Calculated properties

GGA-PBEsol gives yttrium at the calcium position (Y_Ca) in AuCaCuLa (space group F-43m) (1-in-8 replacement) an energy of substitution of -0.13 eV.